{"compound": "Ru(C2H5)* + O* -> Ru(CH3CH)* + OH* on Ru (10-15)", "method": "RPBE//rev-vdW-DF2", "remark": "this method puts whole depositions too far uphill", "reaction energy (each species adsorbed separately) [eV]": 0.00}